First-principles data

Crystal, Symmetry, Case, Theory, Remark, Result
Cu₂TlSe₂, "I4/mmm, No. 139", relaxed using the r2SCAN functional, r2SCAN, -, "product ρλ of resistivity and mean free path (constant mean free path, along a) 17.2 ×10⁻¹⁶ Ω m²; product ρλ of resistivity and mean free path (constant mean free path, along c) 62.0 ×10⁻¹⁶ Ω m²; product ρλ of resistivity and mean free path (constant mean free path, from the conductivity's mean over directions) 22.7 ×10⁻¹⁶ Ω m²"
Ir₂LaGe₂, "P4/nmm, No. 129", relaxed using the r2SCAN functional, PBEsol, -, "product ρλ of resistivity and mean free path (constant mean free path, along a) 12.0 ×10⁻¹⁶ Ω m²; product ρλ of resistivity and mean free path (constant mean free path, along c) 45.3 ×10⁻¹⁶ Ω m²; product ρλ of resistivity and mean free path (constant mean free path, from the conductivity's mean over directions) 15.8 ×10⁻¹⁶ Ω m²"
SnNi₂Hf₂, "P4/mbm, No. 127", -, TASK, not checked against measurements; the lattice has imaginary phonons at 295 K in one or more functionals, "product ρλ of resistivity and mean free path (constant mean free path, along a) 41.8 ×10⁻¹⁶ Ω m²; product ρλ of resistivity and mean free path (constant mean free path, along c) 7.89 ×10⁻¹⁶ Ω m²; product ρλ of resistivity and mean free path (constant mean free path, averaged over directions) 17.2 ×10⁻¹⁶ Ω m²"
Sc2BC2, I4/mmm, r2SCAN structure, LAK, -, "product ρλ of resistivity and mean free path (constant mean free path, along a) 20.9 ×10⁻¹⁶ Ω m²; product ρλ of resistivity and mean free path (constant mean free path, along c) 10.7 ×10⁻¹⁶ Ω m²; product ρλ of resistivity and mean free path (constant mean free path, from the conductivity's mean over directions) 15.8 ×10⁻¹⁶ Ω m²"
W, Im-3m, -, HSE06, not checked against measurements, product ρλ of resistivity and mean free path (constant mean free path) 9.95 ×10⁻¹⁶ Ω m²
Cu3Au-type Ir₃Zr, -, -, HSE06, not checked against measurements, product ρλ of resistivity and mean free path (constant mean free path) 9.41 ×10⁻¹⁶ Ω m²
InRuSc₂, "P4/mmm, No. 123", -, LAK, not checked against measurements, "product ρλ of resistivity and mean free path (constant mean free path, along a) 24.1 ×10⁻¹⁶ Ω m²; product ρλ of resistivity and mean free path (constant mean free path, along c) 12.9 ×10⁻¹⁶ Ω m²; product ρλ of resistivity and mean free path (constant mean free path, averaged over directions) 18.7 ×10⁻¹⁶ Ω m²"
Ir₃Lu₂Si₅, "Ibam, No. 72", "DFT-r2SCAN optimised structure, c0 < a0 < b0", PBEsol, -, "product ρλ of resistivity and mean free path (constant mean free path, along a) 34.0 ×10⁻¹⁶ Ω m²; product ρλ of resistivity and mean free path (constant mean free path, along b) 30.6 ×10⁻¹⁶ Ω m²; product ρλ of resistivity and mean free path (constant mean free path, along c) 23.1 ×10⁻¹⁶ Ω m²; product ρλ of resistivity and mean free path (constant mean free path, from the conductivity's mean over directions) 28.5 ×10⁻¹⁶ Ω m²"
antiperovskite InSc₃N, -, relaxed using the r2SCAN functional, LAK, -, product ρλ of resistivity and mean free path (constant mean free path) 19.5 ×10⁻¹⁶ Ω m²
Pb₂Mg₂Ba, "P4/nmm, No. 129", relaxed using the r2SCAN functional, r2SCAN, -, "product ρλ of resistivity and mean free path (constant mean free path, along a) 21.0 ×10⁻¹⁶ Ω m²; product ρλ of resistivity and mean free path (constant mean free path, along c) 460 ×10⁻¹⁶ Ω m²; product ρλ of resistivity and mean free path (constant mean free path, from the conductivity's mean over directions) 30.8 ×10⁻¹⁶ Ω m²"
Y₅S₇, "C2/m, No. 12", "r²SCAN geometry, b < c < a setting", r2SCAN + spin-orbit coupling, -, "product ρλ of resistivity and mean free path (constant mean free path, from the conductivity's mean over directions) 64.1 ×10⁻¹⁶ Ω m²"
B2 BeCu, -, relaxed using the r2SCAN functional, r2SCAN, -, product ρλ of resistivity and mean free path (constant mean free path) 6.35 ×10⁻¹⁶ Ω m²
NbS, P-6m2, r2SCAN structure, r2SCAN, -, "product ρλ of resistivity and mean free path (constant mean free path, along a) 9.73 ×10⁻¹⁶ Ω m²; product ρλ of resistivity and mean free path (constant mean free path, along c) 6.31 ×10⁻¹⁶ Ω m²; product ρλ of resistivity and mean free path (constant mean free path, from the conductivity's mean over directions) 8.24 ×10⁻¹⁶ Ω m²"
A15 Mo3Sn, Pm-3n, -, RPBE, not checked against measurements, product ρλ of resistivity and mean free path (constant mean free path) 10.1 ×10⁻¹⁶ Ω m²
Al₂PdLi, "Fm3̄m, No. 225", relaxed using the r2SCAN functional, PBEsol, -, product ρλ of resistivity and mean free path (constant mean free path) 10.7 ×10⁻¹⁶ Ω m²
cubic rhenium(VI) oxide, -, relaxed using the r2SCAN functional, r2SCAN, -, product ρλ of resistivity and mean free path (constant mean free path) 12.9 ×10⁻¹⁶ Ω m²
Ga₉Pd₂Lu₃, "Immm, No. 71", r2SCAN-optimized geometry with lattice parameters a < b < c, LAK, -, "product ρλ of resistivity and mean free path (constant mean free path, along a) 31.6 ×10⁻¹⁶ Ω m²; product ρλ of resistivity and mean free path (constant mean free path, along b) 37.4 ×10⁻¹⁶ Ω m²; product ρλ of resistivity and mean free path (constant mean free path, along c) 44.7 ×10⁻¹⁶ Ω m²; product ρλ of resistivity and mean free path (constant mean free path, from the conductivity's mean over directions) 37.2 ×10⁻¹⁶ Ω m²"
niobium(II) oxide, "Pm3̄m, No. 221", relaxed using the r2SCAN functional, r2SCAN, -, product ρλ of resistivity and mean free path (constant mean free path) 11.2 ×10⁻¹⁶ Ω m²
1T-Nb2CS2, P-3m1, r2SCAN structure, PBEsol, "without dispersion, so weakly bound layers or chains may lie too far apart", "product ρλ of resistivity and mean free path (constant mean free path, along a) 14.1 ×10⁻¹⁶ Ω m²; product ρλ of resistivity and mean free path (constant mean free path, along c) 287 ×10⁻¹⁶ Ω m²; product ρλ of resistivity and mean free path (constant mean free path, from the conductivity's mean over directions) 20.7 ×10⁻¹⁶ Ω m²"
YNiSi3, Cmmm, "r2SCAN structure, axes a < c < b", HSE06, -, "product ρλ of resistivity and mean free path (constant mean free path, along a) 14.9 ×10⁻¹⁶ Ω m²; product ρλ of resistivity and mean free path (constant mean free path, along b) 53.1 ×10⁻¹⁶ Ω m²; product ρλ of resistivity and mean free path (constant mean free path, along c) 16.0 ×10⁻¹⁶ Ω m²; product ρλ of resistivity and mean free path (constant mean free path, from the conductivity's mean over directions) 20.2 ×10⁻¹⁶ Ω m²"
Cu₂ScSi₂, "I4/mmm, No. 139", -, HSE06, not checked against measurements, "product ρλ of resistivity and mean free path (constant mean free path, along a) 18.3 ×10⁻¹⁶ Ω m²; product ρλ of resistivity and mean free path (constant mean free path, along c) 18.8 ×10⁻¹⁶ Ω m²; product ρλ of resistivity and mean free path (constant mean free path, averaged over directions) 18.4 ×10⁻¹⁶ Ω m²"
L21 AlTiCu₂, -, -, r2SCAN + spin-orbit coupling, not checked against measurements, product ρλ of resistivity and mean free path (constant mean free path) 11.5 ×10⁻¹⁶ Ω m²
Au₅Sr, "P6/mmm, No. 191", -, HSE06, not checked against measurements, "product ρλ of resistivity and mean free path (constant mean free path, along a) 17.2 ×10⁻¹⁶ Ω m²; product ρλ of resistivity and mean free path (constant mean free path, along c) 8.87 ×10⁻¹⁶ Ω m²; product ρλ of resistivity and mean free path (constant mean free path, averaged over directions) 13.1 ×10⁻¹⁶ Ω m²"
AuCa, "Cmcm, No. 63", "structure optimized with r2SCAN, axes chosen so that b > c > a", r2SCAN + spin-orbit coupling, -, "product ρλ of resistivity and mean free path (constant mean free path, along a) 19.0 ×10⁻¹⁶ Ω m²; product ρλ of resistivity and mean free path (constant mean free path, along b) 16.1 ×10⁻¹⁶ Ω m²; product ρλ of resistivity and mean free path (constant mean free path, along c) 10.4 ×10⁻¹⁶ Ω m²; product ρλ of resistivity and mean free path (constant mean free path, from the conductivity's mean over directions) 14.2 ×10⁻¹⁶ Ω m²"
D019 Al3Y, P63/mmc, r2SCAN structure, LAK, -, "product ρλ of resistivity and mean free path (constant mean free path, along a) 25.6 ×10⁻¹⁶ Ω m²; product ρλ of resistivity and mean free path (constant mean free path, along c) 11.0 ×10⁻¹⁶ Ω m²; product ρλ of resistivity and mean free path (constant mean free path, from the conductivity's mean over directions) 17.8 ×10⁻¹⁶ Ω m²"
TaSiAs, "P4/nmm, No. 129", relaxed using the r2SCAN functional, PBEsol, -, "product ρλ of resistivity and mean free path (constant mean free path, along a) 33.4 ×10⁻¹⁶ Ω m²; product ρλ of resistivity and mean free path (constant mean free path, along c) 26.5 ×10⁻¹⁶ Ω m²; product ρλ of resistivity and mean free path (constant mean free path, from the conductivity's mean over directions) 30.8 ×10⁻¹⁶ Ω m²"
AgPt₅Si, "P4/mmm, No. 123", -, TASK, not checked against measurements, "product ρλ of resistivity and mean free path (constant mean free path, along a) 8.71 ×10⁻¹⁶ Ω m²; product ρλ of resistivity and mean free path (constant mean free path, along c) 7.97 ×10⁻¹⁶ Ω m²; product ρλ of resistivity and mean free path (constant mean free path, averaged over directions) 8.45 ×10⁻¹⁶ Ω m²"
La2RhSi3, P6/mmm, r2SCAN structure, r2SCAN + spin-orbit coupling, -, "product ρλ of resistivity and mean free path (constant mean free path, along a) 36.1 ×10⁻¹⁶ Ω m²; product ρλ of resistivity and mean free path (constant mean free path, along c) 25.4 ×10⁻¹⁶ Ω m²; product ρλ of resistivity and mean free path (constant mean free path, from the conductivity's mean over directions) 31.7 ×10⁻¹⁶ Ω m²"
Cu₂SrSi₂, "I4/mmm, No. 139", relaxed using the r2SCAN functional, LAK, -, "product ρλ of resistivity and mean free path (constant mean free path, along a) 13.9 ×10⁻¹⁶ Ω m²; product ρλ of resistivity and mean free path (constant mean free path, along c) 10.5 ×10⁻¹⁶ Ω m²; product ρλ of resistivity and mean free path (constant mean free path, from the conductivity's mean over directions) 12.6 ×10⁻¹⁶ Ω m²"
NiMoP₈, "P3̄1c, No. 163", relaxed using the r2SCAN functional, PBEsol, -, "product ρλ of resistivity and mean free path (constant mean free path, along a) 66.3 ×10⁻¹⁶ Ω m²; product ρλ of resistivity and mean free path (constant mean free path, along c) 56.0 ×10⁻¹⁶ Ω m²; product ρλ of resistivity and mean free path (constant mean free path, from the conductivity's mean over directions) 62.5 ×10⁻¹⁶ Ω m²"
MnP-type WP, Pnma, "r2SCAN structure, axes b < a < c", HSE06, -, "product ρλ of resistivity and mean free path (constant mean free path, along a) 14.2 ×10⁻¹⁶ Ω m²; product ρλ of resistivity and mean free path (constant mean free path, along b) 17.2 ×10⁻¹⁶ Ω m²; product ρλ of resistivity and mean free path (constant mean free path, along c) 29.8 ×10⁻¹⁶ Ω m²; product ρλ of resistivity and mean free path (constant mean free path, from the conductivity's mean over directions) 18.5 ×10⁻¹⁶ Ω m²"
hexagonal BaZrSe3, P63/mmc, r2SCAN structure, r2SCAN, "without dispersion, so weakly bound layers or chains may lie too far apart; its Fermi surface is small, so slight doping could change this greatly; it has a gap, or nearly one, in some functional, so may be no metal", "product ρλ of resistivity and mean free path (constant mean free path, along a) 889 ×10⁻¹⁶ Ω m²; product ρλ of resistivity and mean free path (constant mean free path, along c) 1610 ×10⁻¹⁶ Ω m²; product ρλ of resistivity and mean free path (constant mean free path, from the conductivity's mean over directions) 1050 ×10⁻¹⁶ Ω m²"